Calculated properties

CaNiN (P42/mmc), P substituting for N, 1 in 8 by HSE12 → density of states within about 0.4 eV of the Fermi level 0.273 states/eV per atom
Mo₂W₅Nb (I4/mmm), Sc_Nb defect, substitution level 1/4 by r²SCAN → density of states within about 0.4 eV of the Fermi level 0.421 states/eV per atom
Ca₅Ge₃ (I4/mcm), Pb_Ge defect (8-fold site), substitution level 1/12 by GGA-PBEsol → density of states within about 0.4 eV of the Fermi level 0.523 states/eV per atom
Y18Sn6PTe11 (C2) by r²SCAN → density of states within about 0.4 eV of the Fermi level 0.288 states/eV per atom
NiPdGe (P4/nmm), Mn_Ge defect, substitution level 1/8 by r²SCAN → density of states within about 0.4 eV of the Fermi level 0.255 states/eV per atom, spin polarisation near the Fermi level 4.63 %, net spin moment of the cell 5.041 μB, largest spin moment on one atom 4.110 μB
GaZr₄PN₂ (P6̄m2) by r2SCAN+SOC → density of states within about 0.4 eV of the Fermi level 0.292 states/eV per atom
Ni₅CoFe₂ (Pbam), V_Ni⁰ defect (site 3 of 3), 32 atoms per supercell by r²SCAN → density of states within about 0.4 eV of the Fermi level 0.581 states/eV per atom, spin polarisation near the Fermi level -52.99 %, net spin moment of the cell 44.24 μB, largest spin moment on one atom 3.159 μB
InPd₁₄Mg (P4/mmm) by HSE → density of states within about 0.4 eV of the Fermi level 0.777 states/eV per atom
GaZnPdSr (R3m) by vdW-DF2 → density of states within about 0.4 eV of the Fermi level 0.485 states/eV per atom
Pb₃Zr₅O (P6₃/mcm), Pb_Zr⁰ defect (17-fold site), 36 atoms per supercell by GGA-PBEsol → density of states within about 0.4 eV of the Fermi level 0.528 states/eV per atom
W2Mo (C2/m) by DFT-LDA → density of states within about 0.4 eV of the Fermi level 0.545 states/eV per atom
Pd₃Pt₄Sb (C2/m), Ge_Sb defect, substitution level 1/4 by HSE (remark: doubtful: the k-mesh, or the interpolation on it, may be too coarse) → density of states within about 0.4 eV of the Fermi level 0.683 states/eV per atom
NiTiGe (P31m) by GGA-PBEsol → density of states within about 0.4 eV of the Fermi level 0.705 states/eV per atom
Mo6Cr7 (R-3m), Hf substituting for Mo (8-fold site), 1 in 24 by HSEsol → density of states within about 0.4 eV of the Fermi level 0.693 states/eV per atom
CsCl-type GaRh, V_Rh⁰ defect, 32 atoms per supercell by vdW-DF2 → density of states within about 0.4 eV of the Fermi level 0.372 states/eV per atom
orthorhombic FeB₄, P_B defect (6-fold site), 12.5% P substitution by DFT-LDA → density of states within about 0.4 eV of the Fermi level 0.398 states/eV per atom, spin polarisation near the Fermi level -0.28 %, net spin moment of the cell 0.407 μB, largest spin moment on one atom 0.463 μB